r2SCAN ΔSCF on r2SCAN+rVV10 geometries predicts that a surface Hf atom (bonded to 4 O, and to 2 O of the adsorbate; 0.8 Å below the adsorbate-free surface's top heavy atom) beside reacted H2O2 (split into HO2 (on Hf) and H (on O)) on clean (001) face of HfO$_2$ in the monoclinic phase (coverage 0.95 × 10¹⁴ cm⁻²) (remark: its lab check passed, but had no case like this; the surface is metastable, as it has a lower form; other products may be lower; less sure for a transition metal in a compound) has a Hf 4f7/2 chemical shift referenced to the substrate's own Hf 4f7/2 line of -0.13 eV, a Hf 4f7/2 BE shift from the substrate line (initial-state part only) of -0.40 eV and a final-state component of the Hf 4f7/2 CLS (referenced to the substrate line) of 0.27 eV.